Relaxed structures from a DFT study of the gas-phase ligand exchange HfCl4 + In(CH3)3 → Hf(CH3)Cl3 + In(CH3)2Cl

They can include metastable forms and fragments. Learned potentials proposed many of the starting structures.

The products' complex (3 C, 4 Cl, 9 H, 1 Hf and 1 In atoms, singlet), relaxed in ωB97X-D3(BJ):
18
pbc="F F F"
Hf -0.733 2.157 0.102
Cl 0.464 4.106 0.641
Cl -2.705 3.2 -0.616
Cl -1.622 0.021 -0.988
Cl 1.465 1.205 -0.691
In 0.609 -1.227 -0.884
C 0.998 -1.685 -2.91
H 0.658 -0.844 -3.53
H 2.075 -1.837 -3.073
H 0.463 -2.595 -3.216
C 0.701 -1.883 1.127
H -0.233 -1.611 1.639
H 1.54 -1.385 1.636
H 0.841 -2.971 1.196
C -1.092 1.43 2.119
H -1.349 2.27 2.786
H -0.171 0.96 2.511
H -1.907 0.688 2.154

The reactants' complex (3 C, 4 Cl, 9 H, 1 Hf and 1 In atoms, singlet), relaxed in ωB97X-D3(BJ):
18
pbc="F F F"
Hf 1.315 0.81 -1.366
Cl 3.275 2.012 -0.929
Cl -0.201 2.369 -0.108
Cl 2.172 -1.314 -1.919
Cl 0.831 1.691 -3.479
In -0.637 -0.084 0.615
C -2.126 -0.349 2.091
H -1.957 0.354 2.92
H -3.124 -0.169 1.668
H -2.091 -1.373 2.49
C 1.504 -0.25 1.114
H 1.677 -1.329 1.246
H 1.503 0.237 2.102
H 2.424 0.13 0.64
C -1.003 -0.577 -1.501
H -1.001 -1.677 -1.533
H -2.038 -0.215 -1.605
H -0.524 -0.267 -2.446

The reactants' complex (3 C, 4 Cl, 9 H, 1 Hf and 1 In atoms, singlet), relaxed in ωB97X-D3(BJ):
18
pbc="F F F"
Hf -0.793 1.86 -0.404
Cl 0.121 3.559 -1.728
Cl 1.147 1.716 1.185
Cl -2.115 3.185 1.001
Cl -2.411 0.942 -1.851
In 0.501 -0.651 0.342
C 0.757 0.097 -1.719
H 0.316 -0.688 -2.351
H 1.855 0.047 -1.796
H 0.505 1.043 -2.229
C 1.694 -2.237 1.068
H 1.561 -2.35 2.154
H 1.411 -3.181 0.579
H 2.754 -2.038 0.857
C -1.545 -0.294 1.07
H -2.145 -1.099 0.62
H -2.202 0.592 1.057
H -1.411 -0.502 2.144
